Simulation summary

Calculations on TiW2MoS8 (space group No. 156) (+1.5% uniaxial strain along [11-20]) with PBE+D3(BJ) yield a volume of 17.7 Å³ per atom.
With PW91, we obtain for Pt3Cu (space group Pmmm) a density of states within about 0.2 eV of the Fermi level of 1.388 states/eV per atom.
Calculations on half-Heusler HfCoBi with GW (G₀W₀@PBE) (remark: doubtful: the step to a band edge, which was taken from another method's bands, may not hold here) yield a calculated band gap of 0.86 eV.
Calculations on LuAgSSe (space group I41md) with r²SCAN yield a volume of 22.3 Å³ per atom.
With LDA (VWN), we obtain for Hg2Ta2O7 (space group No. 227) (remark: doubtful) a hole mass (harmonic mean over directions) of 1.200 m_e.
With SevenNet-l3i5 (machine-learned potential), we obtain for FeCoNiSi6 (space group No. 44) (remark: without LO-TO splitting) a top optical phonon of 401 cm⁻¹.
With PW91, we obtain for Ga4N2PAs (space group No. 156) (+2.25% uniaxial strain along [0001]) a calculated band gap of 0.00 eV.
With PBE, we obtain for HfWO4 (space group No. 7) a volume of 11.1 Å³ per atom.
With LDA, we obtain for VMoSi2 (space group Pmmm) a density of states within about 0.2 eV of the Fermi level of 0.691 states/eV per atom and a mean Fermi velocity of 4.897 10⁵ m/s.
Calculations on Sr3ZrTi2O9 (space group P4/mmm) (on the lattice of Ba3ZrTi2O9) with PBE0 yield a calculated smallest direct gap of 4.197 eV.
Calculations on ordered Na0.5Li0.5NbO3 (space group No. 146) (at 4 GPa) with PBEsol yield a lattice constant a of 5.273 Å, a lattice constant c of 13.66 Å, a density of 4.722 g/cm³, a mean distance to the nearest neighbour of 1.946 Å, a shortest distance from Li to its first shell of neighbours of 2.135 Å and a change in volume of -3.320 %.
With PBE, we obtain for NbWSi4 (space group No. 12) (+2.25% biaxial strain in the (100) plane) a volume of 14.7 Å³ per atom.